- Sn2Au (space group Fm-3m): rSCAN N(E) within ~0.2 eV of EF 0.513 states/eV per atom
- Cs2HF (space group R-3m), uniaxial strain ε = +1.2% along [0001]: DFT (LDA) (remark: doubtful) lowest zone-centre optic mode frequency (negative when imaginary) 46.58 1/cm
- PbNiCl4 (space group C2/m): DFT-PBE (remark: doubtful: it includes the strain energy of another functional's geometry) E_f -0.88 eV atom⁻¹
- ordered Mg0.5Zn0.5Se (space group P3m1), (0001) plane strained biaxially by +1.6%, remaining dimensions unchanged: PET-MAD-S 1.6 (machine-learned potential) lowest zone-centre optic mode frequency (negative when imaginary) 59.08 1/cm
- Mn2LaGe2C (space group P4/mmm): TPSS N(E) within ~0.2 eV of EF 0.608 states/eV per atom, spin polarisation in the vicinity of the Fermi level -7.92 %, highest spin moment of any atom 0.702 Bohr magnetons
- MgCdBr2I2 (space group Pmm2): PBE+D3(BJ) (remark: doubtful) hole conductivity effective mass (directional harmonic mean) 1.281 m_0
- ReMo2 (space group Fmmm), (001) biaxial strain, ε = +2%: DFT-PBEsol volume 15.4 Å³/atom
- CdMnTa2O7 (space group Ima2): PBE+U E_f -2.77 eV atom⁻¹
- SnTaSr2O6 (space group P4/mmm): MACE-MPA-0 (machine-learned potential) E_f -2.68 eV atom⁻¹
- HfRuNiSi2 (space group I-4m2): DFT-PBEsol volume 14.1 Å³/atom
- SiGeP2O (space group P21): SevenNet-l3i5 (machine-learned potential) E_f -0.59 eV atom⁻¹
- VTiNb2O8 (space group Cm): DFT-PBEsol (remark: doubtful: the average over energy may be far from the value at the Fermi level itself, and can even change the other way) N(E) within ~0.4 eV of EF 0.402 states/eV per atom, spin polarisation in the vicinity of the Fermi level 61.19 %